Relaxed structures from a DFT study of interstitial H at the threading edge (a-type) dislocation in GaN (P63mc)

They can include metastable forms and reference structures, such as a clean host or a free molecule. Learned potentials proposed many of the starting structures, and made any amorphous part.

The defect in the dipole's cell (Ga340HN340, charge +1), relaxed in r2SCAN:
681
Lattice="27.1075 0 -0.0001 1.6682 27.6389 -0.0003 0 0 10.3674" pbc="T T T"
Ga 19.442 0.188 0.002
Ga 22.801 0.189 0.001
Ga 16.034 0.357 0.002
Ga 26.213 0.361 0.003
Ga 2.514 0.549 0.002
Ga 12.644 0.547 0
Ga 5.908 0.706 0.001
Ga 9.264 0.708 0
Ga 7.594 3.474 -0.001
Ga 21.182 13.924 -0.001
Ga 24.228 13.959 0
Ga 22.714 16.636 0.003
Ga 19.711 16.762 0.002
Ga 18.419 19.772 0.01
Ga 26.999 19.871 0.001
Ga 15.398 19.974 0.003
Ga 2.954 20.052 0.001
Ga 12.318 20.11 0
Ga 6.068 20.153 -0.001
Ga 20.402 22.551 0.001
Ga 22.807 25.035 0.015
Ga 19.262 25.254 0.006
Ga 26.283 25.259 0.009
Ga 15.885 25.426 0
Ga 2.58 25.454 0.003
Ga 5.932 25.596 0
Ga 9.243 25.643 0
Ga 12.547 25.581 -0.001
Ga 21.289 19.265 0.129
N 21.159 8.387 1.946
N 24.292 8.412 1.946
N 18.034 8.451 1.945
N 27.404 8.53 1.944
N 14.945 8.596 1.943
N 3.334 8.747 1.935
N 11.931 8.811 1.931
N 6.16 9.155 1.888
N 9.116 9.198 1.882
N 19.645 11.206 1.939
N 22.706 11.173 1.938
N 25.757 11.262 1.938
N 16.615 11.35 1.939
N 1.655 11.469 1.935
N 13.624 11.556 1.935
N 4.586 11.782 1.92
N 10.691 11.833 1.917
N 7.633 11.929 1.913
N 21.186 13.955 1.931
N 24.211 13.989 1.931
N 18.185 14.101 1.935
N 27.202 14.193 1.934
N 15.204 14.314 1.937
N 3.058 14.468 1.932
N 12.228 14.534 1.931
N 6.098 14.632 1.928
N 9.18 14.652 1.928
N 22.698 16.701 1.921
N 19.731 16.831 1.93
N 25.665 16.893 1.928
N 16.77 17.07 1.938
N 1.519 17.181 1.938
N 13.775 17.266 1.939
N 4.558 17.352 1.937
N 7.641 17.42 1.937
N 10.727 17.39 1.937
N 24.108 19.546 1.903
N 21.289 19.61 1.931
N 18.398 19.808 1.938
N 27.013 19.886 1.942
N 15.394 19.993 1.943
N 2.96 20.062 1.942
N 12.318 20.12 1.944
N 6.07 20.157 1.943
N 9.2 20.177 1.944
N 20.498 22.429 1.918
N 24.995 22.49 1.944
N 17.29 22.636 1.949
N 28.251 22.699 1.949
N 19.44 0.147 1.971
N 22.79 0.149 1.971
N 16.047 0.309 1.966
N 26.206 0.322 1.966
N 2.511 0.514 1.965
N 12.651 0.513 1.964
N 5.907 0.683 1.969
N 9.266 0.686 1.969
N 17.814 2.925 1.962
N 21.124 2.872 1.962
N 24.443 2.914 1.963
N 0.714 3.061 1.962
N 14.455 3.078 1.961
N 4.133 3.259 1.966
N 11.049 3.282 1.966
N 7.594 3.462 1.98
N 19.515 5.63 1.955
N 22.765 5.618 1.955
N 16.253 5.72 1.956
N 26.038 5.686 1.957
N 2.259 5.843 1.96
N 12.94 5.888 1.959
N 5.679 6.115 1.972
N 9.527 6.165 1.969
N 4.379 22.836 1.952
N 14.061 22.799 1.952
N 7.612 22.905 1.952
N 10.837 22.893 1.953
N 22.777 24.976 1.99
N 19.301 25.169 1.97
N 26.279 25.222 1.973
N 2.58 25.424 1.962
N 15.895 25.394 1.962
N 5.931 25.574 1.961
N 9.243 25.625 1.961
N 12.551 25.561 1.961
H 21.129 21.64 2.126
Ga 19.46 2.014 2.592
Ga 22.788 2.014 2.592
Ga 16.1 2.159 2.591
Ga 26.165 2.161 2.594
Ga 2.464 2.35 2.595
Ga 12.708 2.356 2.593
Ga 5.893 2.538 2.598
Ga 9.292 2.546 2.596
Ga 21.136 4.721 2.59
Ga 17.863 4.775 2.589
Ga 24.415 4.761 2.59
Ga 0.631 4.896 2.591
Ga 14.553 4.918 2.588
Ga 4.024 5.091 2.597
Ga 11.169 5.122 2.593
Ga 7.584 5.325 2.633
Ga 19.576 7.473 2.591
Ga 22.734 7.46 2.591
Ga 25.889 7.525 2.591
Ga 16.438 7.561 2.59
Ga 1.903 7.665 2.592
Ga 13.343 7.712 2.59
Ga 4.932 7.877 2.593
Ga 10.341 7.921 2.588
Ga 21.167 10.22 2.591
Ga 24.258 10.245 2.591
Ga 18.087 10.288 2.59
Ga 15.05 10.438 2.588
Ga 27.325 10.366 2.59
Ga 3.227 10.583 2.587
Ga 12.058 10.649 2.584
Ga 6.145 10.947 2.585
Ga 9.142 10.981 2.582
Ga 19.647 13.03 2.589
Ga 22.709 12.994 2.589
Ga 25.763 13.087 2.589
Ga 16.63 13.186 2.587
Ga 1.658 13.303 2.586
Ga 13.645 13.396 2.585
Ga 4.621 13.592 2.587
Ga 10.674 13.64 2.586
Ga 7.644 13.724 2.586
Ga 21.182 15.761 2.587
Ga 24.233 15.797 2.587
Ga 18.181 15.927 2.586
Ga 27.229 16.017 2.588
Ga 15.209 16.152 2.587
Ga 3.087 16.292 2.589
Ga 6.116 16.447 2.589
Ga 12.216 16.356 2.588
Ga 9.176 16.467 2.588
Ga 22.671 18.498 2.578
Ga 19.79 18.662 2.579
Ga 25.662 18.692 2.593
Ga 16.831 18.902 2.593
Ga 1.492 19.011 2.592
Ga 13.815 19.096 2.59
Ga 4.541 19.177 2.59
Ga 7.639 19.244 2.589
Ga 10.743 19.215 2.589
Ga 18.785 21.59 2.587
Ga 26.743 21.698 2.595
Ga 15.612 21.815 2.584
Ga 2.809 21.884 2.589
Ga 12.417 21.949 2.587
Ga 6.015 21.986 2.588
Ga 9.219 22.007 2.588
Ga 20.974 24.236 2.602
Ga 24.628 24.289 2.61
Ga 17.517 24.459 2.591
Ga 28.05 24.516 2.594
Ga 14.173 24.632 2.588
Ga 4.294 24.666 2.59
Ga 7.598 24.74 2.59
Ga 10.878 24.729 2.589
Ga 22.783 26.888 2.596
Ga 19.371 27.031 2.588
Ga 26.212 27.062 2.596
Ga 15.965 27.233 2.591
Ga 2.519 27.255 2.594
Ga 5.91 27.415 2.593
Ga 12.589 27.406 2.591
Ga 9.253 27.471 2.592
Ga 7.651 8.444 2.714
Ga 23.866 21.202 2.728
N 21.137 4.732 4.548
N 17.866 4.787 4.548
N 24.414 4.777 4.548
N 0.626 4.919 4.549
N 14.561 4.936 4.547
N 19.579 7.471 4.538
N 22.732 7.46 4.538
N 25.882 7.524 4.536
N 16.448 7.555 4.535
N 1.887 7.658 4.531
N 13.366 7.698 4.528
N 4.902 7.853 4.521
N 10.381 7.891 4.516
N 7.657 8.149 4.507
N 21.166 10.212 4.532
N 24.262 10.236 4.532
N 18.083 10.274 4.532
N 15.045 10.418 4.53
N 27.333 10.351 4.53
N 3.239 10.565 4.525
N 12.052 10.629 4.523
N 6.163 10.902 4.502
N 9.13 10.94 4.498
N 19.638 13.013 4.527
N 22.713 12.98 4.526
N 25.78 13.069 4.526
N 16.615 13.164 4.528
N 1.677 13.285 4.527
N 13.631 13.375 4.527
N 4.639 13.568 4.519
N 10.661 13.617 4.517
N 7.647 13.703 4.513
N 21.177 15.735 4.518
N 24.255 15.771 4.517
N 18.161 15.898 4.522
N 27.238 16.006 4.526
N 15.201 16.134 4.53
N 3.1 16.274 4.527
N 12.207 16.339 4.528
N 6.122 16.433 4.525
N 9.174 16.453 4.525
N 22.708 18.429 4.488
N 19.755 18.6 4.502
N 25.63 18.704 4.523
N 16.848 18.894 4.534
N 1.481 18.999 4.534
N 13.822 19.084 4.535
N 4.539 19.169 4.534
N 7.64 19.238 4.534
N 10.744 19.207 4.535
N 23.541 21.312 4.54
N 18.881 21.6 4.538
N 15.643 21.814 4.546
N 2.789 21.889 4.547
N 6.01 21.991 4.544
N 9.222 22.011 4.544
N 12.43 21.95 4.545
N 19.46 2.031 4.556
N 22.79 2.034 4.557
N 16.1 2.184 4.553
N 26.165 2.191 4.554
N 2.463 2.382 4.558
N 12.71 2.383 4.557
N 5.895 2.561 4.566
N 9.292 2.565 4.566
N 4.02 5.119 4.558
N 11.176 5.144 4.556
N 7.591 5.333 4.591
N 26.672 21.704 4.553
N 20.974 24.234 4.557
N 24.607 24.316 4.575
N 17.534 24.471 4.558
N 28.036 24.535 4.558
N 14.183 24.645 4.553
N 4.289 24.685 4.553
N 10.882 24.742 4.551
N 7.598 24.755 4.551
N 22.78 26.901 4.569
N 19.371 27.064 4.554
N 26.209 27.092 4.561
N 2.517 27.286 4.557
N 15.969 27.257 4.556
N 5.911 27.439 4.558
N 12.59 27.426 4.557
N 9.255 27.49 4.557
Ga 19.441 0.186 5.186
Ga 22.8 0.188 5.187
Ga 16.035 0.355 5.185
Ga 26.213 0.361 5.187
Ga 2.515 0.549 5.186
Ga 12.644 0.547 5.184
Ga 5.908 0.706 5.184
Ga 9.264 0.708 5.184
Ga 21.127 2.897 5.182
Ga 24.449 2.944 5.182
Ga 17.812 2.953 5.181
Ga 0.716 3.096 5.182
Ga 14.451 3.112 5.179
Ga 4.134 3.295 5.182
Ga 11.047 3.318 5.179
Ga 7.594 3.474 5.183
Ga 19.517 5.641 5.178
Ga 22.766 5.63 5.179
Ga 16.256 5.731 5.175
Ga 26.036 5.701 5.177
Ga 2.254 5.859 5.173
Ga 12.945 5.901 5.169
Ga 5.681 6.141 5.169
Ga 9.519 6.198 5.165
Ga 18.035 8.442 5.18
Ga 21.159 8.381 5.18
Ga 24.292 8.406 5.181
Ga 27.403 8.519 5.181
Ga 14.95 8.58 5.178
Ga 3.33 8.728 5.179
Ga 11.941 8.789 5.176
Ga 6.197 9.098 5.159
Ga 9.091 9.143 5.154
Ga 19.64 11.187 5.182
Ga 22.709 11.157 5.182
Ga 25.769 11.244 5.181
Ga 16.605 11.327 5.18
Ga 1.668 11.448 5.178
Ga 13.614 11.531 5.176
Ga 4.611 11.753 5.173
Ga 10.673 11.804 5.171
Ga 7.637 11.904 5.17
Ga 21.182 13.925 5.183
Ga 24.227 13.96 5.183
Ga 18.167 14.067 5.181
Ga 27.221 14.173 5.18
Ga 15.187 14.288 5.179
Ga 3.081 14.444 5.178
Ga 12.21 14.51 5.178
Ga 6.109 14.615 5.177
Ga 9.175 14.635 5.176
Ga 22.713 16.64 5.183
Ga 19.711 16.764 5.186
Ga 25.675 16.884 5.182
Ga 16.758 17.044 5.184
Ga 1.535 17.159 5.182
Ga 13.763 17.244 5.182
Ga 4.568 17.337 5.182
Ga 7.642 17.408 5.18
Ga 10.72 17.375 5.181
Ga 24.059 19.581 5.181
Ga 18.424 19.775 5.2
Ga 26.999 19.87 5.185
Ga 15.4 19.974 5.188
Ga 2.955 20.052 5.185
Ga 12.319 20.11 5.184
Ga 6.069 20.153 5.183
Ga 9.2 20.172 5.183
Ga 24.917 22.478 5.188
Ga 17.294 22.644 5.199
Ga 28.227 22.703 5.184
Ga 4.374 22.846 5.183
Ga 14.065 22.806 5.184
Ga 7.611 22.914 5.183
Ga 10.839 22.9 5.183
Ga 22.803 25.031 5.204
Ga 19.266 25.249 5.201
Ga 26.285 25.259 5.194
Ga 15.885 25.425 5.187
Ga 2.581 25.454 5.187
Ga 5.932 25.596 5.184
Ga 9.243 25.643 5.183
Ga 12.548 25.581 5.183
Ga 21.284 19.257 5.338
Ga 20.402 22.558 5.316
N 16.039 0.325 7.148
N 2.51 0.512 7.148
N 12.649 0.514 7.148
N 17.813 2.928 7.146
N 21.126 2.875 7.145
N 24.443 2.915 7.146
N 0.714 3.061 7.146
N 14.451 3.083 7.144
N 11.048 3.283 7.149
N 19.515 5.631 7.139
N 22.765 5.618 7.139
N 16.252 5.721 7.14
N 26.038 5.686 7.141
N 2.259 5.843 7.144
N 12.938 5.89 7.142
N 21.159 8.386 7.13
N 24.292 8.411 7.129
N 18.034 8.451 7.129
N 27.404 8.529 7.127
N 14.944 8.596 7.126
N 3.334 8.747 7.119
N 11.93 8.812 7.115
N 6.16 9.155 7.072
N 9.116 9.198 7.065
N 19.645 11.204 7.122
N 22.706 11.171 7.122
N 16.614 11.349 7.122
N 25.759 11.26 7.121
N 1.654 11.47 7.119
N 13.624 11.556 7.118
N 4.586 11.782 7.104
N 10.69 11.833 7.101
N 7.633 11.929 7.097
N 21.186 13.949 7.115
N 24.214 13.982 7.114
N 18.182 14.095 7.119
N 27.201 14.195 7.118
N 15.204 14.315 7.121
N 3.058 14.469 7.116
N 12.227 14.534 7.115
N 6.098 14.633 7.112
N 9.18 14.652 7.112
N 22.704 16.677 7.101
N 19.724 16.814 7.114
N 25.662 16.899 7.115
N 16.77 17.072 7.124
N 1.519 17.182 7.122
N 13.774 17.266 7.122
N 4.557 17.352 7.121
N 7.64 17.42 7.12
N 10.727 17.39 7.121
N 21.292 19.544 7.131
N 24.091 19.558 7.097
N 18.407 19.812 7.125
N 27.008 19.887 7.124
N 15.395 19.993 7.127
N 2.957 20.062 7.126
N 12.319 20.12 7.127
N 6.068 20.157 7.127
N 9.2 20.177 7.127
N 20.505 22.47 7.141
N 24.952 22.479 7.143
N 17.302 22.626 7.145
N 28.234 22.694 7.138
N 4.374 22.835 7.137
N 14.064 22.797 7.138
N 7.611 22.905 7.136
N 10.838 22.892 7.137
N 2.577 25.422 7.147
N 15.893 25.395 7.147
N 5.93 25.573 7.145
N 9.243 25.624 7.145
N 12.551 25.56 7.145
N 19.439 0.157 7.155
N 22.789 0.152 7.156
N 26.205 0.321 7.15
N 5.907 0.682 7.152
N 9.265 0.686 7.152
N 4.133 3.258 7.15
N 7.594 3.462 7.163
N 5.678 6.115 7.155
N 9.526 6.165 7.153
N 22.774 24.989 7.175
N 19.28 25.219 7.159
N 26.274 25.218 7.157
Ga 18.891 21.605 7.738
Ga 19.461 2.019 7.775
Ga 22.788 2.015 7.775
Ga 16.095 2.167 7.774
Ga 26.164 2.16 7.777
Ga 2.463 2.349 7.779
Ga 12.707 2.357 7.777
Ga 5.893 2.538 7.782
Ga 9.292 2.546 7.78
Ga 21.137 4.723 7.774
Ga 17.863 4.777 7.773
Ga 24.416 4.761 7.774
Ga 0.631 4.895 7.775
Ga 14.552 4.922 7.772
Ga 4.023 5.091 7.78
Ga 11.168 5.122 7.777
Ga 7.584 5.325 7.816
Ga 19.576 7.474 7.774
Ga 22.734 7.46 7.774
Ga 25.889 7.525 7.775
Ga 16.437 7.562 7.774
Ga 1.904 7.665 7.776
Ga 13.342 7.713 7.774
Ga 4.932 7.877 7.776
Ga 10.341 7.921 7.772
Ga 21.167 10.22 7.774
Ga 24.259 10.244 7.774
Ga 18.087 10.287 7.774
Ga 15.049 10.438 7.772
Ga 27.326 10.365 7.774
Ga 3.227 10.584 7.77
Ga 12.057 10.649 7.767
Ga 6.145 10.947 7.768
Ga 9.142 10.981 7.766
Ga 19.646 13.027 7.773
Ga 22.71 12.991 7.772
Ga 25.766 13.084 7.772
Ga 16.628 13.184 7.771
Ga 1.658 13.305 7.77
Ga 13.644 13.397 7.769
Ga 4.62 13.593 7.771
Ga 10.674 13.64 7.77
Ga 7.643 13.724 7.77
Ga 21.181 15.755 7.768
Ga 24.239 15.788 7.771
Ga 18.176 15.92 7.769
Ga 27.227 16.021 7.771
Ga 15.209 16.154 7.77
Ga 3.086 16.293 7.772
Ga 6.115 16.447 7.772
Ga 12.216 16.357 7.772
Ga 9.176 16.467 7.772
Ga 22.676 18.468 7.764
Ga 19.784 18.647 7.764
Ga 25.65 18.706 7.776
Ga 16.839 18.911 7.772
Ga 1.486 19.012 7.775
Ga 13.817 19.097 7.773
Ga 4.539 19.178 7.773
Ga 7.639 19.245 7.772
Ga 10.743 19.216 7.772
Ga 26.709 21.694 7.776
Ga 15.627 21.815 7.764
Ga 2.799 21.883 7.772
Ga 12.42 21.948 7.77
Ga 6.012 21.986 7.771
Ga 9.219 22.007 7.771
Ga 20.953 24.211 7.76
Ga 24.612 24.29 7.789
Ga 17.527 24.456 7.763
Ga 28.044 24.513 7.777
Ga 14.176 24.631 7.771
Ga 4.292 24.665 7.774
Ga 7.597 24.74 7.773
Ga 10.879 24.728 7.773
Ga 22.778 26.889 7.777
Ga 19.363 27.052 7.773
Ga 26.209 27.06 7.779
Ga 15.966 27.235 7.773
Ga 2.518 27.254 7.778
Ga 5.909 27.414 7.776
Ga 12.589 27.406 7.774
Ga 9.253 27.47 7.776
Ga 7.65 8.444 7.897
Ga 23.73 21.224 7.891
N 19.46 2.033 9.741
N 22.79 2.034 9.741
N 16.099 2.186 9.738
N 26.165 2.191 9.738
N 2.463 2.382 9.741
N 12.71 2.383 9.741
N 9.292 2.565 9.75
N 21.137 4.733 9.732
N 17.866 4.787 9.731
N 24.414 4.777 9.732
N 0.626 4.919 9.733
N 14.561 4.937 9.732
N 4.02 5.119 9.742
N 11.176 5.145 9.74
N 19.579 7.471 9.722
N 22.732 7.46 9.722
N 25.883 7.524 9.72
N 16.448 7.555 9.719
N 1.887 7.658 9.714
N 13.366 7.698 9.712
N 4.902 7.853 9.704
N 10.381 7.891 9.7
N 7.657 8.149 9.691
N 21.166 10.211 9.716
N 24.262 10.236 9.716
N 18.083 10.274 9.716
N 15.045 10.418 9.713
N 27.333 10.35 9.714
N 3.239 10.565 9.709
N 12.052 10.629 9.707
N 6.163 10.902 9.686
N 9.13 10.94 9.682
N 19.638 13.012 9.711
N 22.713 12.98 9.71
N 25.78 13.069 9.71
N 16.615 13.163 9.712
N 1.677 13.285 9.71
N 13.631 13.375 9.711
N 4.639 13.568 9.702
N 10.661 13.617 9.701
N 7.647 13.703 9.697
N 21.178 15.734 9.702
N 24.255 15.769 9.702
N 18.16 15.897 9.707
N 27.238 16.007 9.709
N 15.2 16.134 9.714
N 3.1 16.275 9.711
N 12.207 16.339 9.711
N 6.122 16.433 9.709
N 9.173 16.453 9.709
N 22.714 18.42 9.678
N 19.751 18.596 9.693
N 25.63 18.707 9.705
N 16.846 18.894 9.716
N 1.48 18.999 9.718
N 13.821 19.084 9.719
N 4.539 19.169 9.718
N 7.639 19.238 9.718
N 10.744 19.207 9.718
N 23.498 21.318 9.738
N 18.876 21.595 9.721
N 26.662 21.701 9.735
N 15.64 21.812 9.729
N 2.786 21.888 9.73
N 6.009 21.991 9.728
N 9.221 22.011 9.727
N 12.429 21.95 9.728
N 20.969 24.247 9.746
N 17.535 24.473 9.74
N 28.034 24.535 9.742
N 14.183 24.645 9.736
N 4.288 24.684 9.737
N 10.882 24.742 9.735
N 7.598 24.755 9.735
N 19.37 27.07 9.744
N 26.209 27.092 9.744
N 2.517 27.286 9.74
N 15.969 27.258 9.739
N 5.91 27.439 9.741
N 12.59 27.426 9.741
N 9.254 27.49 9.741
N 5.895 2.561 9.75
N 7.591 5.333 9.774
N 24.603 24.316 9.758
N 22.779 26.902 9.754
Ga 9.519 6.198 10.348
Ga 6.197 9.098 10.343
Ga 9.091 9.143 10.338
Ga 21.127 2.897 10.365
Ga 24.449 2.944 10.365
Ga 17.812 2.954 10.364
Ga 0.716 3.095 10.366
Ga 14.451 3.112 10.364
Ga 4.134 3.295 10.366
Ga 11.047 3.318 10.363
Ga 19.517 5.641 10.362
Ga 22.766 5.63 10.363
Ga 16.256 5.731 10.359
Ga 26.036 5.701 10.361
Ga 2.254 5.859 10.357
Ga 12.944 5.901 10.353
Ga 5.681 6.141 10.353
Ga 18.035 8.442 10.363
Ga 21.159 8.381 10.364
Ga 24.292 8.406 10.364
Ga 27.403 8.519 10.364
Ga 14.95 8.58 10.362
Ga 3.33 8.728 10.363
Ga 11.941 8.789 10.36
Ga 19.64 11.187 10.365
Ga 22.709 11.157 10.366
Ga 25.769 11.243 10.365
Ga 16.605 11.327 10.364
Ga 1.668 11.448 10.362
Ga 13.614 11.531 10.36
Ga 4.611 11.753 10.357
Ga 10.673 11.804 10.355
Ga 7.637 11.904 10.354
Ga 18.167 14.066 10.365
Ga 27.221 14.173 10.363
Ga 15.187 14.287 10.362
Ga 3.081 14.444 10.362
Ga 12.21 14.509 10.362
Ga 6.109 14.615 10.361
Ga 9.175 14.635 10.36
Ga 25.674 16.885 10.363
Ga 16.757 17.043 10.365
Ga 1.535 17.159 10.365
Ga 13.762 17.243 10.366
Ga 4.567 17.337 10.365
Ga 7.642 17.408 10.364
Ga 10.72 17.375 10.365
Ga 24.06 19.586 10.353
Ga 9.199 20.172 10.366
Ga 24.909 22.474 10.355
Ga 17.286 22.646 10.362
Ga 28.223 22.702 10.362
Ga 4.372 22.846 10.366
Ga 14.064 22.806 10.365
Ga 7.611 22.914 10.366
Ga 10.838 22.9 10.366
